Calculated properties

YHfSb, (100) film, about 8 Å thick (on the ordered crystal's own axes), with Sc for the outermost Y by HSE06 → calculated band gap 0.00 eV
CuGaGe [F-43m, No. 216], (110) surface, d_slab = 6.1 Å by HISS+SOC → calculated band gap 0.00 eV
Zr2NbPd [P4/mmm, No. 123], (110) surface, d_slab = 4.7 Å by HISS → calculated band gap 0.00 eV
MgHgZnTe3 [Cm], (010) surface, 8.9 Å film by HSE06 → calculated band gap 2.32 eV
Li2La4AgAuO4Se4 [I-42m, No. 121] by PBEsol+D3 → calculated band gap 1.59 eV
TaNb2Mo3 [Amm2, No. 38], (010) surface, d_slab = 4.8 Å by MS-B86bl → calculated band gap 0.00 eV
OsSbS [P21/c] by HSE06 → calculated band gap 1.99 eV; vs experiment: band gap = 1.2 eV (thermal gap, from data above 700 K, resistivity vs temperature)
CdAtCl [C2, No. 5] by HISS+SOC → calculated band gap 2.66 eV
KNaGe2As2 [P3m1, No. 156], (11-20) surface, d_slab = 3.8 Å by HSE06 → calculated band gap 1.48 eV
D019 trititanium aluminide by HSE06 → calculated band gap 0.00 eV; vs experiment: band gap = 0 eV (metallic, no gap)
BaAuNiSn2, slab cut parallel to the (100) plane, thickness t ≈ 9 Å (ordered-cell indices) by HSE12s → calculated band gap 0.00 eV
Y3Sb2Se [P-3m1, No. 164] by HSE06 → calculated band gap 0.00 eV
Hf2TiMo9 [Immm, No. 71] by r²SCAN → calculated band gap 0.00 eV
Hf2CuIn [I4/mmm, No. 139], (100) surface, d_slab = 8.8 Å by HSE06 → calculated band gap 0.00 eV
Ga2PSb [P3m1], (11-20) surface, 8.1 Å film by r2SCAN+rVV10 → calculated band gap 1.30 eV
cadmium dibromide [R-3m, No. 166], nanosheet, layer count 3 by rVV10 → calculated band gap 2.59 eV
Rb3Bi, (110) film, about 10 Å thick by HSE06 (remark: doubtful) → calculated band gap 0.22 eV
Ta2NbW3Mo6 [Immm, No. 71], (001) surface, d_slab = 20.1 Å by HSEsol → calculated band gap 0.00 eV
Na2Li2PbSb2 [R-3m, No. 166] by TASK → calculated band gap 1.58 eV
Pb3S2Se [P21/m, No. 11], (010) surface, d_slab = 8.4 Å by HSE06 → calculated band gap 1.97 eV
Ti10Sn7 [P-31m, No. 162], (10-11) surface, d_slab = 8.7 Å by HSE06 → calculated band gap 0.00 eV
MoReS2Te2 [Imm2, No. 44], (110) surface, d_slab = 10.0 Å by vdW-DF-cx → calculated band gap 0.22 eV
CrIr [P4/mmm, No. 123], (101) surface, d_slab = 4.3 Å by WC → calculated band gap 0.00 eV
CaZn2Al2 [I4/mmm, No. 139] by HISS → calculated band gap 0.00 eV